{"compound": "orthorhombic Co3Mo2Si4", "space_group": "Imm2, No. 44", "system": "under biaxial strain of +2.4% in the (001) plane", "method": "mBEEF", "density of states within about 0.2 eV of the Fermi level [states/eV per atom]": 0.715}
{"compound": "V6SnSb", "space_group": "Pm-3", "method": "DFT (r2SCAN)", "bulk modulus [GPa]": 181}
{"compound": "Ba2PdCu3Ga4", "space_group": "P-4m2", "method": "r2SCAN+SOC", "density of states within about 0.2 eV of the Fermi level [states/eV per atom]": 0.454}
{"compound": "CrIn12", "space_group": "Im-3", "method": "PBEsol+SOC", "remark": "not the ground state", "density of states within about 0.4 eV of the Fermi level [states/eV per atom]": 0.489, "largest spin moment on one atom [μB]": 3.382, "largest orbital moment on one atom, in size [μB]": 0.029}